DFT results

With hybrid DFT (HSE06), we obtain for Sr at the Hf position neighboring an interstitial Li atom in monoclinic HfO2 (space group P21/c) (charge 0, spin 1/2, about C1 symmetry, nucleus: O with 1 Li at 2.01 Å, 2 Hf at 2.02 to 2.10 Å, 1 O at 2.11 Å and 1 Sr at 2.46 Å, 2.11 Å from the atom with the most spin) (remark: this charge is never the stable one) an isotropic ¹⁷O hyperfine coupling a of -58.7 MHz, an axial ¹⁷O hyperfine coupling b (A∥ = a + 2b) of -71.6 MHz, a quadrupole coupling eQVzz/h of ¹⁷O of -6.46 MHz, a field-gradient asymmetry η of 0.26, a net spin on the atom (in its Voronoi cell) of 0.431 electrons and a net s spin on the atom (in its PAW sphere) of 0.010 electrons.